DFT results

rhombohedral B5AlN4P2 in R3, under biaxial strain of -0.5% in the (0001) plane; TASK; average electron effective mass 0.61 m_0
monoclinic Y2ZnMnO6 in C2/m, magnetic ordering: ferromagnetic; optB88-vdW; magnetic moment per atom 0.30 Bohr magnetons per atom
rhombohedral B4P3As in R3m; LDA; softest optical mode frequency at q = 0 (negative if unstable) 140.6 cm⁻¹
orthorhombic ordered LaP0.25Sb0.25As0.5 in Cmmm, under biaxial strain of -1.5% in the (001) plane; HSE; near-Fermi-level density of states (DOS, window half-width ≈ 0.2 eV) 0.045 states/eV per atom
tetragonal Ga3BiTe2 in I4/mmm; r²SCAN; ρ 7.295 g/cm^3; average nearest-neighbor distance 2.883 Å; a 4.171 Å; c 17.62 Å; average distance from the Ga site to its 6 nearest neighbors 2.945 Å
tetragonal DyCu2Sn2 in I4/mmm; GGA-PBEsol; ρ 8.671 g/cm^3; average nearest-neighbor distance 2.702 Å; a 4.253 Å; c 11.16 Å; average distance from the Sn site to its 5 nearest neighbors 2.593 Å
triclinic Li2InScSSe3 in P1; PET-OMat-S (machine-learned potential); Voigt–Reuss–Hill shear modulus 9.59 GPa; Young's modulus (Voigt–Reuss–Hill average) 26.11 GPa; Poisson's ratio (Hill) 0.361; longitudinal wave speed cL in a polycrystal 3.532 km s⁻¹; isotropic aggregate VS 1.649 km s⁻¹; Debye temperature derived from elastic moduli 186.5 K
monoclinic C8H8BrNSe2 in P2_1; rVV10; average electron effective mass 2.11 m_0
trigonal NaBa3Ta2O9 in P-3m1, applied [1-100]–[11-20] shear of +3.6%; CHGNet 0.3.0 (machine-learned potential); strain energy 2.450 meV per atom; tangential stress 1.436 GPa
orthorhombic LaLuTa2N4O2 in Fmm2; GGA-PBEsol; hole effective mass (harmonic mean over directions) 0.401 m_0; median optical excitation energy 4.355 eV
cubic NbAs2 in Pa-3; r²SCAN; near-Fermi-level density of states (DOS, window half-width ≈ 0.4 eV) 1.239 states/eV per atom; ΔE relative to C2/m 694.6 meV per atom
monoclinic Sr2MnO3 in C2/c, under biaxial strain of +2% in the (001) plane, other dimensions fixed; GGA-PBEsol (remark: not the ground state); average electron effective mass 0.68 m_0
CrB-type NbB, under biaxial strain of +3% in the (010) plane; LAK; calculated band gap 0.00 eV [lab value: unstrained NbB (B_f, Cmcm): band gap = 0 eV (a metal, no gap)]
trigonal PtCo4Ni3 in P3m1; vdW-DF (remark: doubtful: it includes the strain energy of another functional's geometry); ΔHf 0.07 eV per atom
TiV2Cr in Immm; AM05; near-Fermi-level density of states (DOS, window half-width ≈ 0.2 eV) 1.331 states/eV per atom; mean Fermi velocity ⟨vF⟩ 2.899 10⁵ m/s
Cu2CdSnSe3Te in Cm; r²SCAN; a 8.442 Å; unit-cell edge length b 8.409 Å; c 7.181 Å; ρ 5.782 g/cm^3; average nearest-neighbor distance 2.496 Å
MgHgTe2 in C2/c; GGA-PBEsol; hole effective mass (harmonic mean over directions) 0.413 m_0
C12H16CdN2S8 in C2/m, +0.8% biaxial strain in the (010) plane; r2SCAN+D3(BJ); strain energy 0.123 meV per atom; avg. in-plane stress (+ = tension) 0.207 GPa
Ga3Se2S in P3m1, -1.5% biaxial strain in the (0001) plane; HSE06+D3; calculated band gap 2.25 eV
tetragonal CrRh6Au in P4/mmm; PBEsol+DMFT; long-time d-shell moment in the paramagnet (maximum over sites) 0.784 Bohr magnetons; largest instantaneous d-electron local moment 2.244 Bohr magnetons; ratio of the quasiparticle effective mass to the band mass 1.344
hexagonal VPtAl in P6_3/mmc, using the MnPtAl cell parameters; vdW-DF-cx; magnetic moment per atom 0.00 Bohr magnetons per atom
tetragonal Ti2TaMoNi2 in P4mm; HSE12s; calculated band gap 0.00 eV
monoclinic Ru5NiSi6 in C2/m, under uniaxial strain of -1% in the [010] direction; SevenNet-l3i5 (machine-learned potential); volume per atom 12.6 Å^3/atom
orthorhombic C6H2Br2N2O in P2_12_12_1, under 2 GPa pressure; BLYP+D3(BJ); average electron effective mass 3.68 m_0